First-principles data

- sapphire (alumina), Hf–Zr complex (Hf_Al–Zr_Al), ground-state configuration in each charge state: HSE06 hybrid DFT (remark: not checked against measurements) P_min (q = 0), lowest principal value of the elastic dipole tensor P_ij (P > 0 for expansion) 26.3 eV, middle principal value of the elastic dipole tensor P_ij at q = 0 (positive = expands the crystal) 41.7 eV, P_1 in the 0 charge state (elastic dipole principal values ordered P_1 ≥ P_2 ≥ P_3, positive for dilatation of the crystal) 41.7 eV
- baddeleyite-type hafnium oxide, In–Ta complex (In_Hf–Ta_Hf), ground-state configuration in each charge state: r2SCAN meta-GGA (remark: the supercell may bias an open shell's anisotropy; not checked against measurements) minimum principal component of the elastic dipole tensor, charge state -1, Fermi level at the valence band maximum (positive for expansion) -0.7 eV, middle eigenvalue of the elastic dipole tensor, charge state -1, E_F at the valence band maximum (positive for lattice expansion) 2.6 eV, largest elastic dipole eigenvalue at charge -1, Fermi energy at the valence-band maximum (positive if the lattice expands) 5.5 eV